[r²SCAN] Pd5Cu intermetallic in No. 12: net spin moment = 0.23 Bohr magnetons per atom
[r²SCAN] Sc5Ga2Sn intermetallic in No. 140: net spin moment = 0.10 Bohr magnetons per atom
[r²SCAN] La2CoIr intermetallic in No. 38: net spin moment = 0.00 Bohr magnetons per atom
[r²SCAN] RaEuF5 (radium europium fluoride) in No. 15: net spin moment = 0.00 Bohr magnetons per atom
[r²SCAN] Li3Ce2ScSe6 (lithium cerium scandium selenide) in No. 12: net spin moment = 0.00 Bohr magnetons per atom
[r²SCAN] Y9Mg4Co in P63/mmc: net spin moment = 0.10 Bohr magnetons per atom
[r2SCAN+U+rVV10] vacancy-ordered double perovskite Cs2CrI6: net spin moment = 0.00 Bohr magnetons per atom
[r2SCAN+U] CuMg(SO4)2 in No. 14: net spin moment = 0.00 Bohr magnetons per atom
[r²SCAN] GdNiIn intermetallic in No. 189: net spin moment = 2.49 Bohr magnetons per atom
[r²SCAN] Ti8Co2Bi intermetallic in No. 12: net spin moment = 0.00 Bohr magnetons per atom
[r²SCAN] Ac4Tc6O19 (actinium technetium oxide) in No. 197: net spin moment = 0.00 Bohr magnetons per atom
[r2SCAN+rVV10] RbTl2USe4 (rubidium thallium uranium selenide) in No. 10: net spin moment = 0.00 Bohr magnetons per atom
[r²SCAN] SrCoN3 (strontium cobalt nitride) in No. 12: net spin moment = 0.00 Bohr magnetons per atom
[r²SCAN] CaFeCoGe2 (calcium iron cobalt germanide) in No. 119: net spin moment = 0.00 Bohr magnetons per atom
[r²SCAN] NaZnPuO5 (sodium zinc plutonium oxide) in No. 15: net spin moment = 0.00 Bohr magnetons per atom
[r²SCAN] Cd2Ru2O7 in Fd-3m: net spin moment = 0.00 Bohr magnetons per atom
[r2SCAN+U] CsSrNpBr6 (cesium strontium neptunium bromide) in No. 163: net spin moment = 0.44 Bohr magnetons per atom
[r2SCAN+rVV10] Nb3VTe8 (niobium vanadium telluride) in No. 187: net spin moment = 0.31 Bohr magnetons per atom
[r2SCAN+U+rVV10] CoF2·2H2O in No. 2: net spin moment = 0.00 Bohr magnetons per atom
[r2SCAN+rVV10] RbSnP2S7 in No. 5: net spin moment = 0.00 Bohr magnetons per atom
[r2SCAN+U] Ba2MnRuO6 in I4/mmm: net spin moment = 0.00 Bohr magnetons per atom
[r²SCAN] FeNiPt3 intermetallic in No. 15: net spin moment = 1.05 Bohr magnetons per atom
[r2SCAN+U+rVV10] CuFe2Cl8 (copper iron chloride) in No. 12: net spin moment = 0.00 Bohr magnetons per atom
[r²SCAN] Fe3Pt4Ga intermetallic in No. 47: net spin moment = 1.35 Bohr magnetons per atom